We ran r2SCAN on a self-trapped hole in ZrO2 in Pca21 and found that its trapping energy is 0.52 eV, its level above valence band is 1.51 eV, its distortion energy is 0.99 eV and its hopping barrier is 0.04 eV.